First-principles data

Compound, Space group, System, Functional, Remark, Result
MoSi2, I4/mmm, "Al on Mo's site at the stacking fault on (110), with a shift of 1/4[1-11]", DFT-r2SCAN, -, "Q_Bader(Al), site nearest the fault plane 2.26 e; dNN(Al), site closest to fault plane 2.567 Å; aluminum Bader net charge away from the fault (bulk-like site) 2.09 e; Al nearest-neighbour distance far from the fault plane 2.631 Å; V_rel (far from the fault) 3.0 Å³"
clean Al(111), -, "surface Al atom (bonded to 9 Al, and to P of the adsorbate; 0.2 Å above the adsorbate-free surface's top heavy atom) beside intact adsorbed PH3, coverage 0.91 per nm²", r2SCAN on r2SCAN+rVV10 geometries, -, "ground-state QTAIM charge of Al 0.42 e; Bader charge on Al in the core-hole state, including the charge of the hole -0.92 e"
bare α-Al2O3(0001), -, "surface Al atom (bonded to 3 O, and to N of the adsorbate; 0.3 Å above the adsorbate-free surface's top heavy atom) beside intact adsorbed N2H4, coverage 0.73 per nm²", r2SCAN on r2SCAN+rVV10 geometries, -, "ground-state QTAIM charge of Al 2.46 e; Bader charge on Al in the core-hole state, including the charge of the hole 2.94 e"
Ta4N5, I4/m, Al on Ta's site, DFT-r2SCAN, -, Bader charge on Al 2.55 e; Al magnetic moment 0.0 μB; relaxation volume ΔV_rel -3.1 Å³; minimum Al-N distance 2.04 Å
single interstitial Al atom in a-SiBCN:H with 8% H, -, "charge +1, mean over cells", DFT-r2SCAN, the glass is a bond-switching model, Bader charge on the aluminum (Al) atom at the migration transition state 1.65 e; M_tot at the migration TS 0 μB; dNN(Al) at the migration transition state 1.96 Å; strain energy of the amorphous host at the migration saddle point 1.79 eV
RuAl(110) (clean surface), -, "surface Al atom (bonded to 6 Ru and 3 Al, and to C and Mo of the adsorbate; level with the adsorbate-free surface's top heavy atom; one of 2 alike) beside intact adsorbed Mo(CO)6, coverage 1.00 per nm²", r2SCAN on r2SCAN+rVV10 geometries, "at best metastable, as a reacted form is lower", "ground-state QTAIM charge of Al 1.88 e; Bader charge on Al in the core-hole state, including the charge of the hole 0.47 e; peak-to-peak variation of the initial-state aluminum 2p3/2 shift among like atoms 0.22 eV"
clean C54-TiSi₂(001), -, "Al atom (in C2H6AlCl; bonded to 2 C and Cl, and to 2 Si and 2 Ti of the surface) of reacted AlMe2Cl (inserted into a surface bond), coverage 0.64 per nm²", r2SCAN on r2SCAN+rVV10 geometries, "the thin slab distorts; the surface is metastable, as it has a lower form; other products may be lower", "ground-state QTAIM charge of Al 2.13 e; Bader charge on Al in the core-hole state, including the charge of the hole 1.34 e; screening electrons gained by the adsorbate with the core hole (Bader count, which overstates charge transfer) 1.41"
titanium nitride, "Fm3̄m, cubic", "Al diffusion by exchange with a vacancy, on Ti's site, paired with a vacancy of Ti", DFT-r2SCAN, -, Bader atomic charge of aluminum in the transition-state configuration 2.54 e; Al magnetic moment at the saddle point 0.0 μB; transition-state relaxation volume 1.1 Å³; nearest aluminum-nitrogen distance at the transition state 1.88 Å
NiAl(110) (clean surface), -, "Al atom (bonded to 3 N, and to Ni of the surface) of intact adsorbed Al(NMe2)3, coverage 1.08 per nm²", r2SCAN on r2SCAN+rVV10 geometries, -, "ground-state QTAIM charge of Al 2.28 e; Bader charge on Al in the core-hole state, including the charge of the hole 1.86 e; screening electrons gained by the adsorbate with the core hole (Bader count, which overstates charge transfer) 1.19"
ruthenium, "P6₃/mmc, hexagonal", "Al diffusion by exchange with a vacancy, on Ru's site, paired with a vacancy of Ru", DFT-r2SCAN, -, Bader atomic charge of aluminum in the transition-state configuration 2.05 e; Al magnetic moment at the saddle point 0.0 μB; transition-state relaxation volume -1.8 Å³; nearest aluminum-ruthenium distance at the transition state 2.46 Å
RuTi, "Pm3̄m, cubic", "Al diffusion by exchange with a vacancy, on Ti's site, paired with a vacancy of Ti", DFT-r2SCAN, -, Bader atomic charge of aluminum in the transition-state configuration 1.83 e; Al magnetic moment at the saddle point 0.0 μB; transition-state relaxation volume -2.8 Å³; nearest aluminum-ruthenium distance at the transition state 2.65 Å; nearest aluminum-titanium distance at the transition state 2.99 Å
"4H-SiC(0001), with one OH on each top Si atom", -, "Al atom (bonded to 2 C and Cl, and to O of the surface) of intact adsorbed AlMe2Cl, coverage 1.02 per nm²", r2SCAN on r2SCAN+rVV10 geometries, an idealized termination, "ground-state QTAIM charge of Al 2.33 e; Bader charge on Al in the core-hole state, including the charge of the hole 2.44 e; screening electrons gained by the adsorbate with the core hole (Bader count, which overstates charge transfer) 0.15"